Simulation summary

Compound, System, Theory, Remark, "Energy change from the bare film (per O replaced by 2 F, taking up HF and giving off H2O, negative if favorable) [eV]", "Change in ionisation energy from the bare film (from the bulk band edge, mean of both faces) [eV]"
unsupported 5-cation-layer ZrO2 (111) slab cleaved from the centrosymmetric orthorhombic Pbcn phase, "Miller indices refer to a 5.0 × 5.6 × 5.2 Å cell, 2 O per 48 Å² cell on each surface replaced by 2 F each", one-shot HSE06 on r²SCAN+rVV10 orbitals and geometries, not checked against measurements; the Pbcn crystal isn't quite a minimum; the bare film is only metastable, -2.314, 1.45